With mBEEF, we obtain for CaAg5 (space group F-43m) a V/N of 20 Å³ per atom. With r2SCAN+rVV10, we obtain for Pd5Pb7 (space group I4mm) a V/N of 23 Å³ per atom.